r²SCAN predicts that a neutral Ir-on-Cu antisite defect (Ir_Cu) in Ir-Cu-Zn compound Ir2CuZn5 (space group I4/mmm, tetragonal) (32-atom host supercell) has an avg. 1NN radial relaxation around the defect (+ outward, − inward) of 0.017 angstrom and a maximum displacement of a host atom from its unrelaxed position of 0.114 angstrom. r2SCAN+D3(BJ) predicts that a neutral missing S atom (V_S) (site 4 of 5) in Hf2Ti2S5Se3 (space group Pm, monoclinic) (24-atom host supercell) has an avg. 1NN radial relaxation around the defect (+ outward, − inward) of 0.091 angstrom and a maximum displacement of a host atom from its unrelaxed position of 0.140 angstrom.